Calculated properties

formula; symmetry; case; method; remark; result
alpha-quartz SiO2; -; Si-site Zn, net magnetization 2 μB (q = +2), 1 μB (q = +1); DFT (r2SCAN); "it has rearranged away from the named sites; the same atoms are lower as another defect; the spin is unsure; one charge would lose its carrier to a band; from an extrapolated curve; such values missed their lab check"; "energy released on relaxing charge state +2 from the equilibrium geometry of charge state +1 to its own 0.73 eV; S (q = +2, from the q = +1 geometry) 21"
amorphous ternary oxide containing indium and zinc in a mole ratio of 2 to 1; -; "O atom (neighbours In at 2.07 Å (which has 5 O), In at 2.12 Å (6 O), In at 2.14 Å (5 O), In at 2.45 Å (5 O); 2.38 Å from the defect) at an O vacancy holding one H (charge +1; as H on metal; the missing O was bonded to 3 In and 1 Zn; nearest metals Zn at 1.8 Å, In at 2.1 Å, In at 2.3 Å, In at 2.6 Å and In at 3.4 Å)"; LAK ΔSCF on r²SCAN geometries; "not checked against measurements; a learned potential made the glass; without the cell's charged background, about 0.2 eV higher per unit of positive charge"; O 1s core-level shift (CLS) from the mean O binding energy in the pristine film 0.00 eV
neutral Cl atom interacting with a neutral Mn atom in vacuum; -; CM-frame energies, classical scattering off the repulsive wall of the lowest electronic state found; scalar-relativistic MP2; "not checked against measurements; less sure, as one determinant describes the pair poorly"; "cross section for momentum transfer at an energy of 100 eV 3.04 Å²; cross section for momentum transfer at an energy of 300 eV 1.81 Å²; cross section for momentum transfer at an energy of 1000 eV 0.922 Å²; cross section for momentum transfer at an energy of 3000 eV 0.428 Å²"
bare Mo(110) slab; -; "reaction Mo(PhEt)2 → Mo(PhEt)* + PhEt* (Mo(PhEt)2 = bis(ethylbenzene)molybdenum) at a full inhibitor layer of acetylacetone (enol) (bound by Hacac → C5H7O2* + ½ H2; 3.3 per nm²), less one molecule per cell,, 1.54 nm² supercell, gas pressure 10 Pa"; transition-state theory on optB88-vdW//r²SCAN+rVV10; "not checked against measurements; from a constrained structure, not a true saddle; the top may be a constrained point on the way into the layer; with estimated vibrations"; log10 of the surface reaction rate constant relative to the adsorbed state, k in s⁻¹, T = 250 °C -15.3
gaseous SiH3(NCO); -; name: (isocyanato)silane; B2GP-PLYP-D3(BJ)//ωB97X-D3(BJ); not checked against measurements; "VIE 11.27 eV; adiabatic IP 10.91 eV"
diamond cubic Si; -; defect pair of C on a lattice site and S on a lattice site, charge 0, atom: S with 3 Si at 2.30 to 2.31 Å, part of the defect; r²SCAN ΔSCF; "such values missed their lab check, which had only other elements; one k-point can split like atoms by about 0.3 eV"; initial-state term of ΔEB(S 2p) (reference: S on the Si site, defect charge 0) -0.23 eV
AlN(0001), with NH2 on three in four of the top Al atoms and NH3 on the rest; -; MoCl5 adsorbed, 1.00 nm² cell; r²SCAN+rVV10; "not checked against measurements; includes a surface proton's move; the polar slab has an unscreened field"; E_ads of the molecule (negative = bound) -1.38 eV
4H-SiC(0001), with one OH on each top Si atom; -; ordered monolayer of the silanetriol C8H20O3Si (O-H* + R-Si(OH)3 → O-Si(OH)2R* + H2O, R = octyl), 3.49 molecules/nm², 2 per cell; BEEF-vdW on rev-vdW-DF2 geometries; "this kind of calculation missed its lab check; on the hexagonally stacked one of this polytype's two terraces; such changes were mostly too negative; the silanes aren't cross-linked"; work function shift relative to the uncoated surface, from the vacuum potential step in the absence of band bending 0.48 eV
aqueous species Ni(C5HF6O2)(H2O)4⁺; -; "octahedral, triplet, ligand bound by 2 carbonyl O; ligand, in any protonation state: hexafluoroacetylacetonate"; ωB97M-V/SMD//B3LYP-D4 with 12 explicit outer waters; -; total IAO charge of the explicit outer hydration shell 0.35 e
InAl7N8; Cm; Al-site Ga, ordered alloy, Wyckoff position 2a, coordinated by 4 N at an average distance of 1.91 Å; DD-RSH-CAM; -; "nearest-neighbour distance dNN of Ga (neighbour: N), charge 0 1.94 Å; off-center displacement of Ga (charge state 0) 0.01 Å"
TiO2:Sc,F (α-PbO2 structure, 2 Sc_Ti and 2 F_O per cell of 8 f.u.); -; fully optimized lattice, most stable atomic arrangement found; DFT (PBEsol); "the same calculation in r2SCAN+rVV10 missed its lab check; these methods wrongly put other TiO2 phases below rutile; the α-PbO2-type cell's phonons weren't tested"; energy with the rutile phase taken as zero -21.9 meV per formula unit
fcc Cu(111) / 4 atomic planes of hcp Ti(0001) / hcp Ru(0001) junction; -; bottom layer first, near-coincidence cell with 19, 13 and 16 surface unit cells, strain no more than 2.4%, twist angles between neighbouring crystals' close-packed directions θ1 = 10°, θ2 = 14°; PBEsol + Landauer transport; "the same calculation in r2SCAN missed its lab check on sharp joins of pure metals; an idealized interface"; "Sharvin-corrected specific resistance 3.61 fΩ m²; mean electron reflectivity seen from the lower Cu 79.5 %; mean reflection coefficient for electrons arriving from the top Ru layer 86.1 %; conductance per area from the Landauer formula 0.2293 ×10¹⁵ S/m²"
gaseous Ir(O2CH)2; -; name: bis(formato)iridium; ωB97X-D3(BJ); -; ZPE 1.339 eV
monoclinic HfO2; P21/c; vacancy of O next to a vacancy of O, charge +1, spin 1/2, on the O site with 4 Hf at a mean 2.20 Å and the O site with 3 Hf at a mean 2.08 Å, about C1 symmetry, nucleus: Hf with 6 O at 2.04 to 2.22 Å, 6.28 Å from the atom with the most spin; PBEsol on HSE06 geometries; -; Voronoi atomic spin population ρ 0.078 electrons
the gas-phase dissociative ionization e⁻ + InCl(NH3) → InCl + NH3⁺ + 2 e⁻; -; -; ωB97M-V//ωB97X-D3(BJ); not checked against measurements; 0 K thermochemical threshold energy 10.55 eV
corundum (Al2O3); -; defect pair of O-site N and Al-site Si, q = 0; DFT (r2SCAN); such values missed their lab check; "ΔEB(O 1s) w.r.t. perfect bulk (initial-state approx., 1 atom, 3.3 Å from defect center) -0.19 eV; ΔEB(O 1s) w.r.t. perfect bulk (initial-state approx., 1 atom, 3.5 Å from defect center) -0.19 eV"
bare C54-TiSi2(001); -; "C atom (in C6H7; bonded to 3 H and C) of reacted Pt(MeCp)Me3 (split into C3H9Pt (on Si and Ti) and C6H7 (on Ti)), coverage 0.64 per nm²"; r²SCAN ΔSCF on r²SCAN+rVV10 geometries; "its lab check passed, but had no case like this; the thin slab distorts; the surface is metastable, as it has a lower form; other products may be lower"; C 1s binding energy (referenced to the Fermi level, calibrated to one measured line) 285.27 eV
wurtzite Al0.75Sc0.25N alloyed with La at 8.33% of the cation sites; -; (0001) thin film under -3% biaxial strain, one quasirandom Al32Sc12La4N48 supercell, monodomain state; DFT (PBEsol); not checked against measurements; "piezoelectric stress constant e33 1.81 C m⁻²; piezoelectric stress constant e31 -0.75 C m⁻²; piezoelectric stress constant e15 -0.69 C m⁻²; thin-film piezoelectric stress constant e31,f (clamped) -1.61 C m⁻²"
CH3C(O)NC adsorbed on Rh(111); -; -; rev-vdW-DF2; -; "minimum bond length from adsorbed-species carbon to surface rhodium 2.01 Å; minimum bond length from adsorbed-species oxygen to surface rhodium 2.07 Å; max. C-N bond length (adsorbate) 1.34 Å; C–C bond length in the adsorbate 1.50 Å; max. C-H bond length (adsorbate) 1.10 Å; adsorbate C–O bond length 1.28 Å"
As substituting for Si at the Σ9 (221)[1-10] symmetric tilt grain boundary in fluorite CoSi2; -; lowest-energy site, one solute atom per 1.27 nm²; DFT (r2SCAN); -; "smallest As-Co spacing around the As solute 2.25 Å; smallest As-Si spacing around the As solute 2.34 Å; Bader charge of solute As -0.42 e; Voronoi polyhedral volume of the As solute atom 15.1 Å^3"
zinc-blende GaAs; F-43m; Cu on Ga's site, charge -2, atom: As with 1 Cu at 2.36 Å and 3 Ga at 2.42 Å, 2.4 Å from the defect; PBEsol ΔSCF on r²SCAN geometries; "such values missed their lab check; one k-point can split like atoms by about 0.3 eV"; As 3d binding energy shift with respect to the pristine bulk -0.83 eV
free-standing single layer of 1T-PtSe2 with one adsorbed copper atom; -; -; hybrid DFT (HSE06); not checked against measurements; binding energy of the free neutral atom to the sheet (positive if bound) 1.50 eV
atomic F adsorbed on Si-terminated tetragonal MoSi2(112) precovered with 9.7 F per nm²; -; surface cell area 1.24 nm²; rev-vdW-DF2; "the surface itself rearranges; may include a further rebuilding of the surface"; "net atoms-in-molecules (AIM) charge of the adsorbate -0.84 e; ΔΦ_ads 0.15 eV; ω_max of the adsorbate (harmonic) 638 cm⁻¹"
hexagonal ZnO (P63mc) with Mo substituting for 6.25% of the Zn atoms (2.6×10²¹ cm⁻³); -; periodic dopants in the neutral charge state, lattice vectors of the r2SCAN-relaxed undoped host, spin-orbit effects omitted; TASK on r²SCAN geometries; "not checked against measurements; dopant states pin the Fermi level, so the carrier count is an estimate"; root-mean-square matrix element for electron scattering by dopants, multiplied by the cell volume, at wavevector transfer 0.60 Å⁻¹ and 1.05 eV from the band edge 41 eV Å³
reaction Ni2Si(s) + SiH4(g) → 2 NiSi(s) + 2 H2(g); -; -; optB88-vdW//rev-vdW-DF2; not checked against measurements; "ΔE_rxn (electronic) -0.48 eV; Gibbs free energy of reaction at 200 °C and 1 bar partial pressure of each gas -0.97 eV; Gibbs free energy of reaction at 300 °C and 1 bar partial pressure of each gas -1.06 eV; Gibbs free energy of reaction at 400 °C and 1 bar partial pressure of each gas -1.16 eV"
one Hf atom on a free-standing pristine MoTe2 monolayer with the trigonal prismatic 1H structure; -; -; HSE06+rVV10 on r²SCAN+rVV10 geometries; the same calculation in r2SCAN+rVV10 missed its lab check; binding energy at the most stable site, relative to the free atom (positive = bound) 6.53 eV
gas-phase reaction [Mg(NCO)2]2 → 2 Mg(NCO)2; -; -; ωB97M-V//PBE0-D3(BJ); not checked against measurements; "ΔH_298K of dissociation 203.4 kJ mol⁻¹; G(products) − G(reactants) at 298 K and 1 bar 157 kJ mol⁻¹; G(products) − G(reactants) at 500 K and 1 bar 125 kJ mol⁻¹; G(products) − G(reactants) at 700 K and 1 bar 94 kJ mol⁻¹"
gaseous trimethyl(pyrrolidino)silane (SiMe3(NC4H8)); -; "C atom (bonded to 2 H and 2 C; one of 2 alike), one molecule in free space"; RPBE ΔSCF on r²SCAN+rVV10 geometries; -; "C 1s ionization potential (IP, relative to vacuum, aligned to one experimental line) 290.35 eV; ΔBE(C 1s) vs. gas-phase CH4 (reference C bonded to 4 H) -0.49 eV"
reaction Ru(cod)(CO)3(g) + 11 O2(g) → Ru(s) + 8 CO2(g) + 3 CO(g) + 6 H2O(g); -; cod: 1,5-cyclooctadiene; ωB97M-V with measured sublimation enthalpies; this method missed its lab check; ΔrH(298 K) -46.57 eV
neutral As atom interacting with a neutral Au atom in vacuum; -; CM-frame energies, classical scattering off the repulsive wall of the lowest electronic state found; scalar-relativistic r²SCAN; not checked against measurements; "cross section for momentum transfer at an energy of 100 eV 4.78 Å²; cross section for momentum transfer at an energy of 300 eV 3.17 Å²; cross section for momentum transfer at an energy of 1000 eV 1.80 Å²; cross section for momentum transfer at an energy of 3000 eV 0.994 Å²"
3-layer stack of BN in Ab Ba Ab stacking; -; stacking sequence read from the bottom up, capital letters denote anions; rev-vdW-DF2 with spin-orbit coupling; not checked against measurements; "projected weight of the lowest-energy conduction band state on layer 2 from the bottom 54 %; projected weight of the lowest-energy conduction band state on layer 3 from the bottom 23 %"
Ti adatom defect in free-standing monolayer phosphorene; -; -; hybrid DFT (HSE06); "the same atoms are lower as another defect; not checked against measurements"; neutral formation energy referenced to hcp Ti 1.40 eV